Simulation summary

compound, space group, case, theory, remark, result
cubic BAs, -, iridium on the boron site, HSE06 hybrid DFT, -, lowest stable net charge -1 e
"freestanding (111)-oriented HfO2 thin film 6 cation layers thick, cut from the ferroelectric orthorhombic Pca2_1 phase", -, "polar axis c, with 1 × (OH⁻ added on the positive face and H⁺ added on the negative face), doped with 1 Si for Hf per 45 Å² cell, dopants in the outermost cation layer at the polarization's negative face", r2SCAN on r2SCAN+rVV10 geometries, not checked against measurements; includes a lasting rearrangement of the host; sensitive to the arrangement of H, change in the vacuum level difference across the slab relative to the undoped slab (positively polarised face minus negatively polarised face) -0.90 eV
bare GaN(10-10), -, "reaction SiH3(NiPr2) → SiH3* + NiPr2* (dissociative adsorption), 0.99 nm² cell", r2SCAN+rVV10, -, vibrational zero-point contribution to the adsorption energy ΔE_ads in the pre-reaction complex 0.01 eV
dissociation of adsorbed (CH3)2NNH2 to adsorbed N(CH3)2 and NH2 on the Ir(111) surface with CO preadsorbed at a coverage of 7.8 nm⁻², -, lateral cell area: 1.03 nm², harmonic transition-state theory on RPBE//rev-vdW-DF2, "the layer rearranges into a higher form than its reference, and a lower one may exist; may be too fast, as any rise to the separated fragments isn't counted; the reactant is unbound in this method, so this means little", log10 of the forward rate coefficient in s⁻¹ at 200 °C 5.7; log10 of the forward rate coefficient in s⁻¹ at 300 °C 7.2; log10 of the forward rate coefficient in s⁻¹ at 400 °C 8.3
BN, P63mc, "wurtzite, (10-10)[-12-10] shear, all other stress components relaxed", DFT (PBEsol), -, τ_true at shear strain γ = 21% 69.5 GPa; τ_true at shear strain γ = 24.5% 74.9 GPa; τ_true at shear strain γ = 26.2% 75.1 GPa; τ_true at shear strain γ = 27.1% 74.4 GPa
Sb2Te3, -, "Te recoil, Bi2Te3-type, 3 Sb nearest neighbours, 140 atoms, 0 K, lattice fixed at r2SCAN+rVV10, PKA launched about 3° off [10-10], 64° away from a bonded neighbour, passing 1.8 Å from the Sb atom lying 4.9 Å ahead, one run with an 8.29 eV PKA", RPBE on r2SCAN geometries, not checked against measurements, stored energy E_stored of the displacement damage after structural relaxation 3.36 eV
AlH(CH3)Cl(ads) → AlH(CH3)(ads) + Cl(ads) on Al/Cu-terminated η2-CuAl(001) in the b < c < a axis setting, -, -, harmonic transition-state theory on r2SCAN+rVV10//rev-vdW-DF2, the same calculation in rev-vdW-DF2 missed its lab check on barriers, log10 of the forward rate coefficient in s⁻¹ at 200 °C 6.6; log10 of the forward rate coefficient in s⁻¹ at 300 °C 7.7; log10 of the forward rate coefficient in s⁻¹ at 400 °C 8.5; log10 of the reverse reaction rate per site in s⁻¹ at unit coverages and 300 °C 8.5; log10 of the reaction probability per incident gas molecule at 300 °C 0.0
monoclinic HfO2, P21/c, "Mg on Hf's site next to W on Hf's site, charge -1, spin 1/2, about C1 symmetry", r2SCAN on HSE06 geometries, -, total net spin on hafnium atoms 0.04 electrons; total net spin on magnesium atoms 0.00 electrons; total net spin on oxygen atoms 0.21 electrons; total net spin on tungsten atoms 0.74 electrons
gas-phase ligand exchange between BH2Br and AlH3 to form BH3 and AlH2Br, -, -, ωB97X-D3(BJ), -, ΔS_rxn at 298 K and 1 bar -0.3 J/(mol K); ΔZPVE from reactants to products 3.2 kJ mol⁻¹
Nb, Im-3m, "Cl bound to a monovacancy, Cl adjacent to 5 Nb", r2SCAN meta-GGA, "rough, from a coarse k-mesh", relaxation volume ΔV_rel 2.2 Å³
diamond cubic Si, Fd-3m, "substitutional bismuth paired with substitutional tellurium, spin state with total moment 1 μB for defect charge +2 and 0 μB for defect charge +1", HSE06 hybrid DFT, "one charge is never the lowest (negative U); it has rearranged away from the named sites; the pair isn't bound at some charges; other motions may carry the capture; one vibration describes it poorly; such barriers missed their lab check, and real ones can be far lower", Marcus barrier for electron capture in charge state +2 0.23 eV
"Pca2₁ HfO2 with 6.25% La on cation sites, compensated by vacancies on 1.56% of O sites", -, "(111) epitaxial film, biaxial strain of +3%, alloy modelled by one Hf30La2O63 SQS, spatially uniform switching by oxygen transit through the metal planes, via Pbcm", DFT-LDA, the same calculation in r2SCAN+rVV10 missed its lab check; real films switch at far lower fields, "theoretical intrinsic coercivity from the steepest slope of the polarization-reversal path, forward 21.4 MV/cm; backward intrinsic coercive field (maximum-slope estimate from the switching path) 20.0 MV/cm"
amorphous Ga-Zn oxide (Ga:Zn = 1:2), -, "O atom (bonded to 1 Ga and 3 Zn; to 1 Ga and 2 Zn without the defect; 3.54 Å from the defect) at an O vacancy with one H 2.1 Å away (charge +1; as H on metal; the missing O was bonded to 3 Ga; the metals nearest to the vacant site are Ga at 1.9 Å, Ga at 2.2 Å, Ga at 2.4 Å, Zn at 2.6 Å and Zn at 2.7 Å)", r2SCAN meta-GGA, such values missed their lab check; a learned potential made the glass, ¹⁷O quadrupole coupling constant (C_Q) 2.99 MHz; ηQ 0.67
"In-Ga-Zn oxide (amorphous, 1:1:4 metal atomic ratio)", -, "Zn atom (bonded to 5 O; 3.52 Å from the defect) at an O vacancy with one H 4.2 Å away (charge -1; as H on metal; the missing O was bonded to 4 Zn; the metals nearest to the vacant site are Zn at 1.5 Å, Zn at 1.7 Å, In at 2.1 Å, Zn at 2.7 Å and Zn at 3.3 Å)", HSE06 on r2SCAN geometries, "such values missed their lab check; a learned potential made the glass; it may ionize in a larger cell; metals trap two of the electrons, and in HSE06 such forms are almost never as stable as charge +1", zinc-67 quadrupolar coupling C_Q -8.9 MHz
"In-Ga-Zn oxide (amorphous, 1:2:1 metal atomic ratio)", -, "Zn atom (bonded to 4 O; 3.47 Å from the defect) at interstitial H (charge +1; as a hydroxyl; nearest metals In at 2.6 Å, Zn at 2.7 Å, In at 2.8 Å, Zn at 2.9 Å and In at 3.0 Å)", r2SCAN meta-GGA, "not checked against measurements; a learned potential made the glass; without the cell's charged background, about 0.2 eV higher per unit of positive charge; with the core hole its sign may differ", "initial-state Zn 1s core-level shift (CLS) from the mean Zn binding energy in the defect-free film -0.02 eV; initial-state contribution to the Zn 1s binding energy shift, referenced to the same atom with no defect present 0.05 eV"
a shorted capacitor of polar (Pca21) Hf0.5Zr0.5O2 (001) between Mo(110) electrodes, -, "8 cation planes thick, ordered alloy, bcc Mo strained to fit the film, abrupt single-domain model, polarization counted from cubic fluorite, polarized from bottom to top, with one added H atom between cation planes 2 and 3 from the bottom, one per 79 Å², neutral cell", r2SCAN+rVV10, not checked against measurements, "hydrogen insertion energy referenced to H2 at 0 K, uncorrected 1.22 eV; electron donation from the defect to the bottom electrode (BE) atoms by Bader partitioning 0.20; number of electrons accepted from the defect by the atoms of the top electrode itself, from Bader charge analysis 0.05; Bader charge of the added H 0.60 e"